HSE06+D3 predicts that an isolated sheet of SnPdSe4 [C2/m, #12] (1-layer-thick film) has a calculated smallest direct gap of 1.306 eV.
HSE06 predicts that Mo_Nb in NbAs2 [C2/m, #12] (1/16 substitution) has a calculated highest occupied to lowest unoccupied eigenvalue gap of 0.000 eV.
r2SCAN predicts that FeAcNaH6 [P3m1, #156] has a lattice parameter a of 4.932 Å and a c-axis lattice parameter of 4.458 Å.
MS1 predicts that neutral Sb_In (site 1 of 3) in ordered In0.75Al0.25Sb [P3m1, #156] (pure-element reservoirs, 32-atom supercell) (remark: doubtful: it includes the strain energy of another functional's geometry) has a formation enthalpy of 1.36 eV.
r2SCAN gives As_Co (12-fold site) in Al5Co2 [P63/mmc, #194] (1/8 substitution) a density of states within about 0.4 eV of the Fermi energy of 0.283 states/eV per atom.
HSE06+D3(BJ) gives Hf2TeSe5 [Pm] a ΔHf of -1.14 eV per atom.
rVV10 gives Zr4I4Br3Cl [P1, #1] (remark: doubtful) an average electron effective mass of 0.83 mₑ.
MACE-MPA-0 (machine-learned potential) gives the (100) face of FeLiN [Pmn21, #31] (5.7 Å thick film) a surface energy γ of 1.22 J/m^2.